Calculated properties

formula  system  theory  remark  result
reaction MoH2Cp2* → MoH2(Cp)* + (Cp)* on Mo(110)  -  harmonic transition-state theory on optB88-vdW//rev-vdW-DF2  the same calculation in rev-vdW-DF2 missed its lab check on barriers; it probably has a faster way to split  log10(k_rev/s⁻¹) at 300 °C, per site at unit coverages 7.4; base-10 logarithm of the reactive sticking coefficient at 300 °C 0.0
surface decomposition of Ru(C6H6)(1,3-cyclohexadiene)* to Ru(cyclo[CCHCHCHCHCH])(1,3-cyclohexadiene)* + H* on Ru(0001) bearing 1.3 C6H6 per nm²  1.59 nm² cell, chd: 1,3-cyclohexadiene  harmonic transition-state theory on rev-vdW-DF2  this method missed its lab check on clean surfaces' barriers; an adsorbate's ring lies on the surface, and has nearly left its metal; the barrier may be too high, as the path starts above the reactants' lowest state  log10(k_rev/s⁻¹) at 300 °C, per site at unit coverages -13.6
the reaction RuH2(PF3)4* → RuH(PF3)4* + H* on Al/Ru-terminated RuAl(110)  -  harmonic transition-state theory on RPBE//rev-vdW-DF2  an earlier saddle may be higher; further bonds break past the saddle  log10(k_rev/s⁻¹) at 300 °C, per site at unit coverages 2.4; base-10 logarithm of the reactive sticking coefficient at 300 °C -9.8
the reaction Ir(C2H4)2(Cp)* → Ir(cyclo[CCHCHCHCH])(C2H4)2* + H* on Ir(100)  -  harmonic transition-state theory on r2SCAN+rVV10//rev-vdW-DF2  the same calculation in rev-vdW-DF2 missed its lab check on barriers; an adsorbate's ring lies on the surface, and has nearly left its metal  log10(k_rev/s⁻¹) at 300 °C, per site at unit coverages -24.7